Compound & Case & Functional & Remark & ΔE_des of the etch product [eV] \\
\hline
clean bixbyite In2O3(111) & reaction InCl3(CO)2* + 3 H* (on O) → In vacancy holding 3 H + InCl3(CO)2(g) at a top In atom (originally bonded to 5 O), 1.78 nm² cell & HSE06-D3(BJ)//r2SCAN+rVV10 & not checked against measurements; a state may be metastable & 2.88 \\
CuCl(110) & reaction Cu(OCH3)* → Cu vacancy + Cu(OCH3)(g) at a top Cu atom (originally bonded to 3 Cl), 1.60 nm² cell & RPBE//r2SCAN+rVV10 & not checked against measurements; the whole slab distorted, so it may not be the real surface & 1.81 \\
YF3(010) with an extra YF3 formula unit & reaction Y(hfac)* + 2 F* → YF2(hfac)(g) at the added Y atom (originally bonded to 6 F), 1.66 nm² cell & RPBE//r2SCAN+rVV10 & not checked against measurements & 1.34 \\
MnCl2(10-14) & reaction Mn(en)* + 2 Cl* → Mn vacancy + MnCl2(en)(g) (en = ethylenediamine) at a top Mn atom (originally bonded to 5 Cl), 1.58 nm² cell & HSE06-D3(BJ)//r2SCAN+rVV10 & not checked against measurements & 2.85 \\
amorphous-phase HfOF2 & reaction Hf(py)2* + 4 F* → Hf vacancy + HfF4(py)2(g) (py = pyridine) at a top Hf atom (originally bonded to 6 F), 1.39 nm² cell & RPBE//r2SCAN+rVV10 & not checked against measurements; a state may be metastable; one site of one small amorphous model & -0.20 \\
SnF4(001) & reaction Sn(CH3COO)3* + F* → Sn vacancy + SnF(CH3COO)3(g) at a top Sn atom (originally bonded to 6 F), 1.65 nm² cell & rev-vdW-DF2//r2SCAN+rVV10 & not checked against measurements & 2.95 \\
bare CoO(100) & reaction CoCl2(CO)2* + 2 H* (on O) → Co vacancy holding 2 H + CoCl2(CO)2(g) at a top Co atom (originally bonded to 5 O), 1.42 nm² cell & HSE06-D3(BJ)//r2SCAN+rVV10 & not checked against measurements; a state is an ion pair, not a neutral adsorbed molecule; a state may be metastable; a structure isn't fully relaxed; another spin state is close in energy; its electronic state is in doubt & 1.61 \\
amorphous-phase ZrF4 & reaction Zr(CO)2* + 4 F* → Zr vacancy + ZrF4(CO)2(g) at a top Zr atom (originally bonded to 6 F), 1.39 nm² cell & ωB97M-V//r2SCAN+rVV10 & not checked against measurements; one site of one small amorphous model & 3.10 \\
α-AlF3(01-12), six-coordinated site & reaction Al(NMe3)* + 3 F* → Al vacancy + AlF3(NMe3)(g) at a top Al atom (originally bonded to 6 F), 1.92 nm² cell & HSE06-D3(BJ)//r2SCAN+rVV10 & not checked against measurements; a state may be metastable & 4.84 \\
LaCl3(10-10) facet & reaction La(SCH3)* + 2 Cl* → La vacancy + LaCl2(SCH3)(g) at a top La atom (originally bonded to 8 Cl), 1.96 nm² cell & HSE06-D3(BJ)//r2SCAN+rVV10 & not checked against measurements & 5.67 \\
(110) facet of α-PdCl2 & reaction Pd(THF)2* + 2 Cl* → Pd vacancy + PdCl2(THF)2(g) at a top Pd atom (originally bonded to 4 Cl), 1.55 nm² cell & rev-vdW-DF2//r2SCAN+rVV10 & not checked against measurements; a state may be metastable & 2.93 \\
CrF3(01-12), fivefold site & reaction Cr(acac)* + 2 F* → Cr vacancy + CrF2(acac)(g) at a top Cr atom (originally bonded to 5 F), 1.27 nm² cell & RPBE//r2SCAN+rVV10 & not checked against measurements; includes a rearrangement of the surface & 2.88 \\
fluorinated α-Al2O3(0001), with 15.3 F per nm² & reaction Al(NH2)3* → Al vacancy + Al(NH2)3(g) at a top Al atom (originally bonded to 3 O and 3 F), 1.37 nm² cell & rev-vdW-DF2//r2SCAN+rVV10 & not checked against measurements & 4.38 \\
F-terminated m-HfO2(-111) (18.3 F nm⁻²) & reaction Hf(NH3)* + 4 F* → Hf vacancy + HfF4(NH3)(g) at a top Hf atom (originally bonded to 6 F; already out on the surface, 6.3 Å from its lattice site), in a rebuilt form of the surface, 1.31 nm² cell & HSE06-D3(BJ)//r2SCAN+rVV10 & not checked against measurements; the surface has many rebuilt forms, and lower ones may exist; the surface is metastable, as it has a lower form & 2.82 \\
GaF3(01-12), fivefold site & reaction Ga(OH)* + 2 F* → Ga vacancy + GaF2(OH)(g) at a top Ga atom (originally bonded to 5 F), 2.01 nm² cell & ωB97M-V//r2SCAN+rVV10 & not checked against measurements & 5.02 \\
MgF2(110) facet & reaction Mg(acnac)* + F* → Mg vacancy + MgF(acnac)(g) (acnac = 4-iminopent-2-en-2-olate) at a top Mg atom (originally bonded to 5 F), 1.58 nm² cell & HSE06-D3(BJ)//r2SCAN+rVV10 & not checked against measurements & 5.53 \\
CoCl2(10-14) with one added CoCl2 unit & reaction Co(N2H4)* + 2 Cl* → CoCl2(N2H4)(g) at the added Co atom (originally bonded to 4 Cl), 1.49 nm² cell & HSE06-D3(BJ)//r2SCAN+rVV10 & not checked against measurements & 2.19 \\
ScF3(100), fivefold site & reaction Sc(acnac)3* → Sc vacancy + Sc(acnac)3(g) (acnac = 4-iminopent-2-en-2-olate) at a top Sc atom (originally bonded to 5 F), 1.62 nm² cell & rev-vdW-DF2//r2SCAN+rVV10 & not checked against measurements; a state may be metastable; crowded by its periodic images; includes a rearrangement of the surface; the vacancy's form may be peculiar to r2SCAN+rVV10 & 3.55 \\
fluorinated β-Ga2O3(010) with 11.6 F/nm² & reaction Ga(dmae)3* → Ga vacancy + Ga(dmae)3(g) (dmae = 2-dimethylaminoethoxide) at a top Ga atom (originally bonded to 3 F and 2 O), 1.37 nm² cell & RPBE//r2SCAN+rVV10 & not checked against measurements; a state may be metastable; crowded by its periodic images; the surface is metastable, as it has a lower form & 0.88 \\